{"compound": "freestanding (110)-oriented monoclinic ZrO2 (P21/c) thin film with a thickness of 6 cation layers", "system": "clean surface", "method": "r²SCAN+rVV10", "remark": "not checked against measurements", "cation Bader charge averaged over cation layer 1 on both sides (layer 1 = outermost) [e]": 2.59, "cation Bader charge averaged over cation layer 2 on both sides (layer 1 = outermost) [e]": 2.65, "cation Bader charge averaged over cation layer 3 on both sides (layer 1 = outermost) [e]": 2.66}
{"compound": "free-standing (001) slab of tetragonal (P42/nmc) HfO2 with 6 cation layers", "system": "indexed with a = 3.6 Å, b = 3.6 Å, c = 5.2 Å, coverage of 2 NH3 per 25 Å² on each surface", "method": "r²SCAN+rVV10", "remark": "not checked against measurements; it may have no barrier to the lower form; only metastable", "cation Bader charge averaged over cation layer 1 on both sides (layer 1 = outermost) [e]": 2.61, "cation Bader charge averaged over cation layer 2 on both sides (layer 1 = outermost) [e]": 2.66, "cation Bader charge averaged over cation layer 3 on both sides (layer 1 = outermost) [e]": 2.66}
{"compound": "free-standing wz-GaN(10-10) (bulk space group P6_3mc, thickness of 6 cation layers)", "system": "clean surface", "method": "r²SCAN+rVV10", "remark": "not checked against measurements", "cation Bader charge averaged over cation layer 1 on both sides (layer 1 = outermost) [e]": 1.57, "cation Bader charge averaged over cation layer 2 on both sides (layer 1 = outermost) [e]": 1.61, "cation Bader charge averaged over cation layer 3 on both sides (layer 1 = outermost) [e]": 1.62}
{"compound": "substrate-free Hf0.5Zr0.5O2 film with a thickness of 8 cation layers, cut parallel to the (101) plane of the polar Pca21 crystal", "system": "polar axis: c, ordering: alternate Hf/Zr planes, surface substitution: O → 2 F, count on each face: 1 per 37 Å² cell", "method": "r²SCAN+rVV10", "remark": "not checked against measurements; it may have no barrier to the lower form; only metastable", "mean Bader charge of the cations in cation layer 1 from the face the polarization points toward [e]": 2.66, "mean Bader charge of the cations in cation layer 2 from the face the polarization points toward [e]": 2.66, "mean Bader charge of the cations in cation layer 3 from the face the polarization points toward [e]": 2.67, "mean Bader charge of the cations in cation layer 4 from the face the polarization points toward [e]": 2.67, "mean Bader charge of the cations in cation layer 5 from the face the polarization points toward [e]": 2.67, "mean Bader charge of the cations in cation layer 6 from the face the polarization points toward [e]": 2.68}
{"compound": "brookite TiO2(100) (Pbca, free-standing slab, 2 cation layers)", "system": "pristine surface, indexed using lattice parameters 9.2, 5.4 and 5.1 Å", "method": "r²SCAN+rVV10", "remark": "not checked against measurements; the film left that phase as it relaxed, and what it became depends on the search", "cation Bader charge averaged over cation layer 1 on both sides (layer 1 = outermost) [e]": 2.25}
{"compound": "β-Ga2O3(100) slab in vacuum (6 cation layers, bulk space group C2/m)", "system": "indexed on a 12.2 × 3.0 × 5.8 Å cell, 2×1 cell, with 2 × (O replaced by NH) on each face per 35 Å² cell", "method": "r²SCAN+rVV10", "remark": "not checked against measurements", "cation Bader charge averaged over cation layer 1 on both sides (layer 1 = outermost) [e]": 1.83, "cation Bader charge averaged over cation layer 2 on both sides (layer 1 = outermost) [e]": 1.96, "cation Bader charge averaged over cation layer 3 on both sides (layer 1 = outermost) [e]": 1.96}
{"compound": "a free-standing (001) film of 7 cation layers cut from rutile (P42/mnm) GeO2", "system": "bare", "method": "r²SCAN+rVV10", "remark": "not checked against measurements", "cation Bader charge averaged over cation layer 1 on both sides (layer 1 = outermost) [e]": 2.38, "cation Bader charge averaged over cation layer 2 on both sides (layer 1 = outermost) [e]": 2.53, "cation Bader charge averaged over cation layer 3 on both sides (layer 1 = outermost) [e]": 2.58, "cation Bader charge averaged over cation layer 4 on both sides (layer 1 = outermost) [e]": 2.58}